Computed values

At the GGA-PBEsol level, the neutral Pt vacancy (site 3 of 4) in La3Pt8Zn intermetallic [Cm, monoclinic] (36 atoms per supercell) shows a N(E) within ~0.4 eV of EF of 0.474 states/eV per atom.
According to r²SCAN, Cr at the W position in tungsten diarsenide (WAs2) [C2/m, monoclinic] (substituted fraction x = 1/12) has a N(E) within ~0.4 eV of EF of 0.367 states/eV per atom, a degree of spin polarisation around EF of -1.74 %, a total magnetization of the cell of 2.516 μ_B and a largest local magnetic moment (spin contribution) of 2.677 μ_B.
At the GGA-PBEsol level, Pt at the In position in B2 InPd (substituted fraction x = 1/16) shows a N(E) within ~0.4 eV of EF of 0.361 states/eV per atom.
At the r²SCAN level, the neutral Pd vacancy (next to 3 La and 6 Sn) in LaPdSn intermetallic [P31m, trigonal] (27 atoms per supercell) shows a N(E) within ~0.4 eV of EF of 0.438 states/eV per atom.
At the PBEsol+SOC level, Nb2MnRu3 intermetallic [P4/mmm, tetragonal] shows a N(E) within ~0.4 eV of EF of 0.780 states/eV per atom, a largest local magnetic moment (spin contribution) of 3.517 μ_B and a largest orbital moment magnitude on any atom of 0.020 μ_B.
According to GGA-PBEsol, Ca substituting for Mg in Mg2Ga [P63/mmc] (1 in 36) has a N(E) within ~0.4 eV of EF of 0.387 states/eV per atom.
According to GGA-PBEsol, BaHfAs2 [C2/m] has a N(E) within ~0.4 eV of EF of 0.215 states/eV per atom, a Voigt–Reuss–Hill shear modulus of 40.12 GPa, a Hill Young's modulus EH of 101.1 GPa, a Poisson's ratio (Hill) of 0.260, a polycrystalline longitudinal sound velocity of 4.043 km s⁻¹ and a S-wave velocity of the polycrystalline material of 2.303 km s⁻¹.
At the r²SCAN level, the neutral N vacancy (site 3 of 4) in ordered Zr1.25Ti0.75N [Pmm2, orthorhombic] (36 atoms per supercell) shows a N(E) within ~0.4 eV of EF of 0.571 states/eV per atom.
According to TM, Sn substituting for Ge in Y4Ge2N [I4/mmm] (1 in 10) has a N(E) within ~0.4 eV of EF of 0.624 states/eV per atom.
According to r2SCAN+D3(BJ)-ATM, Ge at the Ga position (next to 6 Ga, 3 Rh, 4 Ru and 1 Sc) in ScRu2RhGa4 intermetallic [R-3m, rhombohedral] (substituted fraction x = 1/16) has a N(E) within ~0.4 eV of EF of 0.297 states/eV per atom.
According to HSE12s, the neutral Zn vacancy (site 3 of 5) in Ca2Zn7Al intermetallic [P-4m2, tetragonal] (30 atoms per supercell) has a N(E) within ~0.4 eV of EF of 0.429 states/eV per atom.
According to r²SCAN, neutral Co on the Al site (12-fold site) in TiCo2Al5 intermetallic [I4/mmm, tetragonal] (32 atoms per supercell) has a N(E) within ~0.4 eV of EF of 0.490 states/eV per atom, a degree of spin polarisation around EF of -1.88 %, a total magnetization of the cell of 1.319 μ_B and a largest local magnetic moment (spin contribution) of 1.870 μ_B.
At the WC level, ZrMn6AlSn5 intermetallic [P-6m2, hexagonal] shows a N(E) within ~0.4 eV of EF of 0.594 states/eV per atom, a degree of spin polarisation around EF of 3.85 % and a largest local magnetic moment (spin contribution) of 2.274 μ_B.
At the HSE level, Sc3Zr3FeBi2 intermetallic [P-62m, hexagonal] (remark: doubtful: the cells may differ in a second way, such as a distortion that only some of them made, so their differences needn't come from the stated change) shows a N(E) within ~0.4 eV of EF of 0.884 states/eV per atom.
According to EV93, Mn at the Ti position in B2 RuTi [Pm-3m, cubic] (with 12.5% manganese) has a N(E) within ~0.4 eV of EF of 0.466 states/eV per atom, a degree of spin polarisation around EF of 39.91 %, a total magnetization of the cell of 3.837 μ_B and a largest local magnetic moment (spin contribution) of 3.514 μ_B.
According to r2SCAN+D3(BJ), a neutral Zn vacancy in Y3Zn2Ga [P4/mmm] (24-atom cell) has a N(E) within ~0.4 eV of EF of 0.739 states/eV per atom.
According to HSE, MgZrPd2 intermetallic [P4/mmm, tetragonal] has a N(E) within ~0.4 eV of EF of 0.528 states/eV per atom.
According to rev-vdW-DF2, neutral Hf on the Ti site in hafnium titanium antimonide (Hf3Ti2Sb3) [P63/mcm, hexagonal] (32 atoms per supercell) has a N(E) within ~0.4 eV of EF of 0.825 states/eV per atom.
According to GGA-PBEsol, Ni substituting for Co (next to 6 Co, 2 Ge and 3 Si) in Co7Ge3Si [P3m1] (1 in 21) has a N(E) within ~0.4 eV of EF of 1.126 states/eV per atom, a degree of spin polarisation around EF of -25.00 % and a largest local magnetic moment (spin contribution) of 0.988 μ_B.
At the MS1 level, NiP2Si [P-4m2, tetragonal] shows a N(E) within ~0.4 eV of EF of 0.397 states/eV per atom.
At the r²SCAN level, neutral Ir on the Ru site (site 4 of 5) in RuIr intermetallic [Cm, monoclinic] (30 atoms per supercell) shows a N(E) within ~0.4 eV of EF of 0.924 states/eV per atom.
At the GGA-PBEsol level, niobium titanium carbide (NbTi5C6) [C2/m, monoclinic] shows a N(E) within ~0.4 eV of EF of 0.222 states/eV per atom, a Voigt–Reuss–Hill shear modulus of 203.6 GPa, a Hill Young's modulus EH of 490.7 GPa, a Poisson's ratio (Hill) of 0.205, a polycrystalline longitudinal sound velocity of 9.949 km s⁻¹ and a S-wave velocity of the polycrystalline material of 6.061 km s⁻¹.
At the r2SCAN+rVV10 level, Mn at the Cu position in BCCuY [P4/nmm, tetragonal] (substituted fraction x = 1/8) shows a N(E) within ~0.4 eV of EF of 0.268 states/eV per atom.
According to optB88-vdW, Ti substituting for Hf in VHf2TaC4 [R-3m] (1 in 8) has a N(E) within ~0.4 eV of EF of 0.342 states/eV per atom.